{"compound": "zinc-blende ZnS", "system": "neutral point defect Oᵢ, 32-atom cell", "method": "HSE06@PBE", "calculated widest gap near the Fermi level [eV]": 3.199, "calculated gap between filled and empty levels [eV]": 3.199, "experiment": "undoped ZnS (zinc blende, F-43m): band gap = 3.68 eV (direct, bulk)"}
{"compound": "SrNi2Ge2", "space_group": "I4/mmm", "system": "(101) surface, 11.5 Å film", "method": "optB88-vdW", "density of states within about 0.2 eV of the Fermi level [states/eV per atom]": 0.658}